Crystal	Case	Theory	Remark	Silicon-chlorine distance in the activated complex (bond being broken) [Å]	net QTAIM charge on the adsorbate in the transition state [e]	ZPE correction to E_a,fwd [eV]
the reaction SiH3Cl* → SiH3* + Cl* on Si-terminated C54-TiSi2(111) precovered with 4.4 CH3CH(CH3)O per nm²	1.36 nm² cell	rev-vdW-DF2	the layer has a lower arrangement that the search missed; the saddle has no imaginary mode on a rigid slab; the surface itself rearranges; counts from the reactant's rearranged layer; the top may be too high, as its layer is in a higher form than the reactant's; the search may have missed a lower arrangement of the layer; further bonds break past the saddle	2.77	-1.11	-0.04